- low-density amorphous InGaZnO4 (5.53 g/cm³), 19 O atoms (those within 4 Å of the defect) at an O vacancy holding two H (charge 0; as two H on metals; the missing O was bonded to 1 In, 1 Ga and 1 Zn; nearest metals Zn at 2.6 Å, In at 2.6 Å, Ga at 2.7 Å, Zn at 2.9 Å and Zn at 3.2 Å): r²SCAN (remark: not checked against measurements; a learned potential made the glass) mean initial-state O 1s binding-energy shift (relative to the same atoms without the defect) -0.06 eV